First-principles data

r2SCAN+rVV10 predicts that hexagonal GePPd2Sr2 (space group #187) has a formation enthalpy of -0.92 eV/atom.
r2SCAN+rVV10 gives trigonal P2SrW (space group #157) a density of 6.74 g cm⁻³ and an atomization energy per atom of 4.93 eV/atom.
HSE predicts that trigonal GeO6TeZn (space group #149) has a calculated energy band gap of 4.06 eV.
GGA-PBEsol gives tetragonal Be2Ir2Lu (space group #139) a magnetic moment of 0.00 μ_B/atom.